Compound	Symmetry	Case	Theory	Remark	Result
Mg	I4/mmm	(110) top surface, current in that plane and perpendicular to [1-11], single crystal with fully diffuse surfaces	r²SCAN + a Boltzmann size-effect model	in this method it relaxed into a higher symmetry; the lattice has imaginary phonons at 295 K in one or more functionals	thin-film resistivity at 295 K (5 nm thick) 10.1 μΩ cm; thin-film resistivity at 295 K (10 nm thick) 7.15 μΩ cm; thin-film resistivity at 295 K (20 nm thick) 5.36 μΩ cm
CrB-type ZrAl	-	J ⟂ [10-1] within the (101) surface plane, single crystal, Fuchs-Sondheimer-type diffuse surfaces with p = 0	r²SCAN + a Boltzmann size-effect model	not checked against measurements; its bulk resistivity comes from a calculation that missed its lab check	thin-film resistivity at 295 K (5 nm thick) 77.5 μΩ cm; thin-film resistivity at 295 K (10 nm thick) 63.0 μΩ cm; thin-film resistivity at 295 K (20 nm thick) 56.0 μΩ cm
α-LiBi	-	orientation-averaged, single crystal, diffuse surface scattering (p = 0)	RPBE + a Boltzmann size-effect model	not checked against measurements; its bulk resistivity comes from a calculation that missed its lab check	thin-film resistivity at 295 K (5 nm thick) 26.3 μΩ cm; thin-film resistivity at 295 K (10 nm thick) 20.0 μΩ cm; thin-film resistivity at 295 K (20 nm thick) 16.9 μΩ cm; thin-film resistivity at 295 K (50 nm thick) 15.2 μΩ cm
CsCl-type TiRe	-	J ⟂ [10-1] within the (111) surface plane, single crystal, Fuchs-Sondheimer-type diffuse surfaces with p = 0	r²SCAN + a Boltzmann size-effect model	not checked against measurements; its bulk resistivity comes from a calculation that missed its lab check	thin-film resistivity at 295 K (5 nm thick) 12.7 μΩ cm; thin-film resistivity at 295 K (10 nm thick) 9.73 μΩ cm; thin-film resistivity at 295 K (20 nm thick) 8.12 μΩ cm
L12 ScPd3	Pm-3m, cubic	orientation-averaged, single crystal, diffuse surface scattering (p = 0)	RPBE + a Boltzmann size-effect model	not checked against measurements; its bulk resistivity comes from a calculation that missed its lab check	thin-film resistivity at 295 K (5 nm thick) 27.8 μΩ cm; thin-film resistivity at 295 K (10 nm thick) 20.7 μΩ cm; thin-film resistivity at 295 K (20 nm thick) 16.6 μΩ cm; thin-film resistivity at 295 K (50 nm thick) 14.0 μΩ cm
orthorhombic copper germanide	-	top surface (110), transport along [001], monocrystalline, completely diffuse boundary scattering, cell chosen with a < b	r²SCAN + a Boltzmann size-effect model	not checked against measurements; its bulk resistivity comes from a calculation that missed its lab check	thin-film resistivity at 295 K (5 nm thick) 21.0 μΩ cm; thin-film resistivity at 295 K (10 nm thick) 15.2 μΩ cm; thin-film resistivity at 295 K (20 nm thick) 12.1 μΩ cm
VRh3	Pm-3m	(001) top surface, current in that plane and perpendicular to [100], single crystal with fully diffuse surfaces	r²SCAN + a Boltzmann size-effect model	not checked against measurements; its bulk resistivity comes from a calculation that missed its lab check	thin-film resistivity at 295 K (5 nm thick) 20.8 μΩ cm; thin-film resistivity at 295 K (10 nm thick) 15.6 μΩ cm; thin-film resistivity at 295 K (20 nm thick) 12.8 μΩ cm
Li5Ni3N3	P-62m, hexagonal	orientation-averaged, single crystal, diffuse surface scattering (p = 0)	PBEsol + a Boltzmann size-effect model	not checked against measurements; its bulk resistivity comes from a calculation that missed its lab check	thin-film resistivity at 295 K (5 nm thick) 247 μΩ cm; thin-film resistivity at 295 K (10 nm thick) 140 μΩ cm; thin-film resistivity at 295 K (20 nm thick) 85.2 μΩ cm; thin-film resistivity at 295 K (50 nm thick) 52.7 μΩ cm
Cu2Cd Laves phase	P63/mmc	averaged over orientations, single crystal with fully diffuse surfaces	PBEsol + a Boltzmann size-effect model	not checked against measurements; its bulk resistivity comes from a calculation that missed its lab check	thin-film resistivity at 295 K (5 nm thick) 15.7 μΩ cm; thin-film resistivity at 295 K (10 nm thick) 11.5 μΩ cm; thin-film resistivity at 295 K (20 nm thick) 9.13 μΩ cm; thin-film resistivity at 295 K (50 nm thick) 7.67 μΩ cm
ZrAu3	Pmmn	(001) top surface, current in that plane and perpendicular to [100], single crystal with fully diffuse surfaces, with the a axis shorter than b	r²SCAN + a Boltzmann size-effect model	not checked against measurements; its bulk resistivity comes from a calculation that missed its lab check	thin-film resistivity at 295 K (5 nm thick) 26.0 μΩ cm; thin-film resistivity at 295 K (10 nm thick) 22.9 μΩ cm; thin-film resistivity at 295 K (20 nm thick) 21.4 μΩ cm
C14 ScRu2	-	orientation-averaged, single crystal, diffuse surface scattering (p = 0)	r²SCAN + a Boltzmann size-effect model	not checked against measurements; its bulk resistivity comes from a calculation that missed its lab check	thin-film resistivity at 295 K (5 nm thick) 76.3 μΩ cm; thin-film resistivity at 295 K (10 nm thick) 70.1 μΩ cm; thin-film resistivity at 295 K (20 nm thick) 67.1 μΩ cm; thin-film resistivity at 295 K (50 nm thick) 65.5 μΩ cm
C54 TiSi2	Fddd	(111) top surface, current along [1-10], single crystal with fully diffuse surfaces, with a the shortest axis and c the longest	r²SCAN + a Boltzmann size-effect model	not checked against measurements; its bulk resistivity comes from a calculation that missed its lab check	thin-film resistivity at 295 K (5 nm thick) 22.3 μΩ cm; thin-film resistivity at 295 K (10 nm thick) 16.7 μΩ cm; thin-film resistivity at 295 K (20 nm thick) 13.7 μΩ cm
Pd2Be	I4/mmm, tetragonal	single-crystalline, (001) top surface, I ∥ [100], specularity parameter p = 0 at all surfaces	r²SCAN + a Boltzmann size-effect model	not checked against measurements; its bulk resistivity comes from a calculation that missed its lab check	thin-film resistivity at 295 K (5 nm thick) 8.37 μΩ cm; thin-film resistivity at 295 K (10 nm thick) 5.85 μΩ cm; thin-film resistivity at 295 K (20 nm thick) 4.41 μΩ cm
PdIn	Pm-3m	(001) top surface, current in that plane and perpendicular to [100], single crystal with fully diffuse surfaces	r²SCAN + a Boltzmann size-effect model	not checked against measurements; its bulk resistivity comes from a calculation that missed its lab check	thin-film resistivity at 295 K (5 nm thick) 21.1 μΩ cm; thin-film resistivity at 295 K (10 nm thick) 15.8 μΩ cm; thin-film resistivity at 295 K (20 nm thick) 12.9 μΩ cm
SrAu5	P6/mmm, hexagonal	orientation-averaged, single crystal, diffuse surface scattering (p = 0)	r²SCAN + SOC + a Boltzmann size-effect model	not checked against measurements; its bulk resistivity comes from a calculation that missed its lab check	thin-film resistivity at 295 K (5 nm thick) 40.5 μΩ cm; thin-film resistivity at 295 K (10 nm thick) 31.9 μΩ cm; thin-film resistivity at 295 K (20 nm thick) 27.4 μΩ cm; thin-film resistivity at 295 K (50 nm thick) 24.8 μΩ cm
Heusler MgNi2In	-	orientation-averaged, single crystal, diffuse surface scattering (p = 0)	r²SCAN + a Boltzmann size-effect model	not checked against measurements; its bulk resistivity comes from a calculation that missed its lab check	thin-film resistivity at 295 K (5 nm thick) 14.2 μΩ cm; thin-film resistivity at 295 K (10 nm thick) 10.6 μΩ cm; thin-film resistivity at 295 K (20 nm thick) 8.51 μΩ cm; thin-film resistivity at 295 K (50 nm thick) 7.19 μΩ cm
rock-salt lutetium monosulfide	-	J ⟂ [10-1] within the (111) surface plane, single crystal, Fuchs-Sondheimer-type diffuse surfaces with p = 0	r²SCAN + a Boltzmann size-effect model	not checked against measurements; its bulk resistivity comes from a calculation that missed its lab check; the phonons aren't converged	thin-film resistivity at 295 K (5 nm thick) 36.9 μΩ cm; thin-film resistivity at 295 K (10 nm thick) 31.1 μΩ cm; thin-film resistivity at 295 K (20 nm thick) 28.5 μΩ cm
Al5W	P6322, hexagonal	single-crystalline, (10-10) top surface, I ∥ [-12-10], specularity parameter p = 0 at all surfaces	r²SCAN + a Boltzmann size-effect model	not checked against measurements; its bulk resistivity comes from a calculation that missed its lab check	thin-film resistivity at 295 K (5 nm thick) 25.7 μΩ cm; thin-film resistivity at 295 K (10 nm thick) 18.7 μΩ cm; thin-film resistivity at 295 K (20 nm thick) 14.6 μΩ cm
LuPdIn	P-62m, hexagonal	orientation-averaged, single crystal, diffuse surface scattering (p = 0)	r²SCAN + SOC + a Boltzmann size-effect model	not checked against measurements; its bulk resistivity comes from a calculation that missed its lab check	thin-film resistivity at 295 K (5 nm thick) 69.6 μΩ cm; thin-film resistivity at 295 K (10 nm thick) 58.1 μΩ cm; thin-film resistivity at 295 K (20 nm thick) 52.3 μΩ cm; thin-film resistivity at 295 K (50 nm thick) 49.1 μΩ cm
NiAs-type NiBi	P63/mmc	(11-20) top surface, current in that plane and perpendicular to [0001], single crystal with fully diffuse surfaces	r²SCAN + a Boltzmann size-effect model	not checked against measurements; its bulk resistivity comes from a calculation that missed its lab check	thin-film resistivity at 295 K (5 nm thick) 19.1 μΩ cm; thin-film resistivity at 295 K (10 nm thick) 14.2 μΩ cm; thin-film resistivity at 295 K (20 nm thick) 11.6 μΩ cm
CsCl-type ScPd	-	single-crystalline, (110) top surface, I ∥ [001], specularity parameter p = 0 at all surfaces	r²SCAN + a Boltzmann size-effect model	not checked against measurements; its bulk resistivity comes from a calculation that missed its lab check	thin-film resistivity at 295 K (5 nm thick) 15.5 μΩ cm; thin-film resistivity at 295 K (10 nm thick) 12.9 μΩ cm; thin-film resistivity at 295 K (20 nm thick) 11.5 μΩ cm
B2 RuGa	Pm-3m, cubic	J ⟂ [10-1] within the (111) surface plane, single crystal, Fuchs-Sondheimer-type diffuse surfaces with p = 0	r²SCAN + a Boltzmann size-effect model	not checked against measurements; its bulk resistivity comes from a calculation that missed its lab check	thin-film resistivity at 295 K (5 nm thick) 16.6 μΩ cm; thin-film resistivity at 295 K (10 nm thick) 13.4 μΩ cm; thin-film resistivity at 295 K (20 nm thick) 11.7 μΩ cm
delta-Ni5Ga3	-	upper face (001), I parallel to the (001) plane and ⊥ [110], single grain, diffuse surfaces (p = 0), lattice parameters with a less than b	r²SCAN + a Boltzmann size-effect model	not checked against measurements; its bulk resistivity comes from a calculation that missed its lab check	thin-film resistivity at 295 K (5 nm thick) 26.9 μΩ cm; thin-film resistivity at 295 K (10 nm thick) 20.3 μΩ cm; thin-film resistivity at 295 K (20 nm thick) 16.8 μΩ cm
L10 PdZn	P4/mmm, tetragonal	J ⟂ [1-10] within the (111) surface plane, single crystal, Fuchs-Sondheimer-type diffuse surfaces with p = 0	r²SCAN + a Boltzmann size-effect model	not checked against measurements; its bulk resistivity comes from a calculation that missed its lab check	thin-film resistivity at 295 K (5 nm thick) 10.8 μΩ cm; thin-film resistivity at 295 K (10 nm thick) 7.40 μΩ cm; thin-film resistivity at 295 K (20 nm thick) 5.42 μΩ cm